Calculated properties

pair of neutral Co and Nb atoms in vacuum, lowest state identified, negative values mean the niobium end is negative | scalar-relativistic r2SCAN | dipole moment (0.6 Å apart) 4.06 D | dipole moment (0.7 Å apart) 2.20 D | dipole moment (0.8 Å apart) 2.54 D | dipole moment (0.9 Å apart) 2.55 D | dipole moment (1 Å apart) 2.50 D | dipole moment (1.1 Å apart) 2.17 D
gaseous Zr(NEt2)2, name: bis(diethylamido)zirconium | ωB97M-V//ωB97X-D3(BJ) (remark: a ground state's spin is unsure; spin-contaminated) | electronic energy of the triplet relative to the singlet 0.14 eV
m-HfO₂, complex of C incorporated on the O sublattice and Lu incorporated on the Hf sublattice, charge +2, at a 3-fold site of O, C1 symmetry, local vibrational mode: the highest of 2, mainly a stretch of O-C | PBEsol at r2SCAN's lattice (remark: its lab check passed, but had no case like this) | harmonic wavenumber 1074 cm-1
c-Si, complex of a substitutional B atom and a substitutional N atom, trigonal C_3v center, charge q = -1 | RPBE at r2SCAN's lattice | mean distance from N to 3 Si neighbours (for the defect's N, 64-site cell, one k-point) 1.858 Å | mean distance from B to 3 Si neighbours (for the defect's B, 64-site cell, one k-point) 2.017 Å
amorphous Si₃₀B₈O₇₂ (borosilicate glass, 4 B : 15 Si), reaction Si-O + HF → Si-F + H-O of one molecule with one Si-O bond, single reaction site chosen for low E_product, 1.63 Å bond, first shell of attacked Si: 4 O, of leaving O: 1 B and 1 Si, θ(Si–O–B) = 137° | transition-state theory on r2SCAN+rVV10 (remark: not checked against measurements; the glass is a bond-switching model; may be several orders of magnitude too high; no tunnelling or back reaction) | log10 of the rate constant in s⁻¹ (once the molecule is beside the bond, 25 °C) -0.9 | log10 of the rate per bond in s⁻¹ (in equilibrium with the gas at 1 bar, 25 °C) -3.4
CH3C(O)CHCCH2 adsorbed on Si-terminated IrSi(011) (axes b < a < c) | optB88-vdW//rev-vdW-DF2 (remark: the same calculation in rev-vdW-DF2 missed its lab check) | adsorption energy (negative if bound) -2.85 eV | formation energy (against CH4(g), H2O(g) and H2(g)) 4.29 eV
m-Hf₀.₅Zr₀.₅O₂ (100) slab in vacuum (P21/c, 6 cation layers), 1 NH₃ adsorbed on each side of the slab per 27 Å² cell, alternating Hf and Zr cation planes | LDA on r2SCAN+rVV10 geometries (remark: not checked against measurements) | surface energy (mean of both faces, relative to the crystal and free NH3 at 0 K) 0.8 J/m² | energy relative to the bulk monoclinic (P21/c) phase and free NH3 at 0 K 232.6 meV per cation | energy change from the bare film (per NH3 taken up, negative if favorable) -1.888 eV
the reaction Mo(NH)(OH)* → Mo(OH)N* + H* on Mo/N-terminated β-Mo2N(001) | rev-vdW-DF2 (remark: this method missed its lab check) | activation barrier from the adsorbed reactant 1.24 eV